- NaOH in Ama2: r2SCAN+rVV10 formation enthalpy -1.45 eV atom⁻¹ [lab value: NaOH (α, Cmcm): formation enthalpy = -426.6 kJ/mol (298 K)]
- K3Si2F11 in #12: HSE06 calculated smallest direct gap 10.01 eV
- K4ZnP2 in #166: PBE magnetic moment per atom 0.00 μB per atom
- CH3SI in #4: r2SCAN+D4 V/N 17.8 Å3/atom
- VN3S2Cl2 in #2: r2SCAN+rVV10 magnetic moment per atom 0.00 μB per atom
- Sr2CoO3Cl in #129: PBE formation enthalpy -2.11 eV atom⁻¹
- Be2PN3 in #36: r²SCAN V/N 7.8 Å3/atom
- CsK2TaS4 in #36: r²SCAN magnetic moment per atom 0.00 μB per atom